Q: What does r2SCAN give for a sulfur-on-chlorine substitution in rhombohedral Rb2AuCl (space group R-3m) (1 out of 7) (remark: doubtful: two programs disagree under PBEsol)?
A: The largest spin moment on one atom is 0.858 μB.

Task: estimate the r2SCAN result for weberite-type Ag2CoAlF7.
Answer: largest spin moment on one atom 2.697 μB

Task: estimate the r2SCAN result for Cs4CrSeS3 (space group Cm).
Answer: largest spin moment on one atom 2.112 μB and energy of mixing from Cs4CrSe4 and Cs4CrS4 in the I-42m structure 0.536 meV/atom

Q: What does PBEsol give for the (010) face of monoclinic NdO2 (space group C2/m) (thickness t = 4.0 Å)?
A: The largest spin moment on one atom is 2.814 μB.

Task: estimate the r2SCAN result for the (110) face of monoclinic Tl2RuCl2Br4 (space group C2/m) (thickness t = 17.0 Å).
Answer: largest spin moment on one atom 1.418 μB

Q: What does r2SCAN give for the (100) surface of ReCr2O6 (space group P42/mnm) (9.0 Å film)?
A: The largest spin moment on one atom is 2.540 μB.

Q: What does r²SCAN+D3(BJ) give for the (010) face of orthorhombic BaMo2F8 (space group Immm) (thickness t = 12.5 Å) (remark: not the ground state)?
A: The largest spin moment on one atom is 1.930 μB.

Task: estimate the PBEsol result for the (001) face of monoclinic MgMnF4 (space group C2/c) (thickness t = 7.3 Å).
Answer: largest spin moment on one atom 4.223 μB

Task: estimate the HSE06 result for the (001) surface of CuZrF6 (space group C2/m) (4.1 Å film) (remark: doubtful).
Answer: largest spin moment on one atom 0.846 μB

Task: estimate the PBEsol result for the (110) face of orthorhombic CoVO4 (space group Cmcm) (thickness t = 13.5 Å).
Answer: largest spin moment on one atom 0.478 μB

Q: What does PBEsol give for monoclinic Na5RuO4 (space group C2/m)?
A: The largest spin moment on one atom is 2.100 μB.

Q: What does HSE06+D3 give for a two-dimensional structure of trigonal Mg2VI6 (space group P-31m) (number of layers: 2)?
A: The largest spin moment on one atom is 2.673 μB.

Task: estimate the r²SCAN+rVV10 result for the (010) face of orthorhombic K2VCl3F (space group Immm) (thickness t = 12.2 Å) (remark: not the ground state).
Answer: largest spin moment on one atom 2.407 μB

Task: estimate the r2SCAN result for trigonal Nd2CN2O2 (space group P-3m1).
Answer: largest spin moment on one atom 2.897 μB

Task: estimate the HSE06 result for the (110) surface of AgMnBr3 (space group C2/m) (11.5 Å film) (remark: doubtful: the result may have an error that comes from the set-up or the analysis).
Answer: largest spin moment on one atom 4.670 μB

Task: estimate the PBEsol result for trigonal Li9Mg2CoO3 (space group P-3m1).
Answer: largest spin moment on one atom 1.442 μB

Q: What does EV93 give for rhombohedral RbNdS2 (space group R-3m)?
A: The largest spin moment on one atom is 2.921 μB.

Q: What does PBEsol give for the (110) face of monoclinic Sc2CrF8 (space group C2/m) (thickness t = 5.1 Å)?
A: The largest spin moment on one atom is 3.177 μB.

Q: What does optPBE-vdW give for the (110) face of monoclinic Y2V2O7 (space group C2/m) (thickness t = 16.0 Å)?
A: The largest spin moment on one atom is 1.410 μB.

Task: estimate the HSE06 result for a neutral missing fluorine atom (site 5 of 6) in triclinic K2AsHF6 (space group P1) (supercell size: 30 atoms) (remark: doubtful).
Answer: largest spin moment on one atom 0.207 μB

Task: estimate the r2SCAN result for an arsenic-on-selenium substitution in tetragonal ordered CaSe0.5Te0.5 (space group P4/mmm) (10% As doping) (remark: doubtful: differences from other cells or methods may come from unequal k-meshes, smearings or other settings).
Answer: largest spin moment on one atom 0.552 μB

Q: What does PBEsol+U give for rhombohedral Ba3FeO4 (space group R-3c)?
A: The largest spin moment on one atom is 3.570 μB.

Task: estimate the r2SCAN result for the (100) face of tetragonal BaLaFeO4 (space group I4mm) (thickness t = 5.6 Å).
Answer: largest spin moment on one atom 3.939 μB

Q: What does WC give for the (11-20) face of rhombohedral CuCrS2 (space group R3m) (thickness t = 3.5 Å)?
A: The largest spin moment on one atom is 2.908 μB.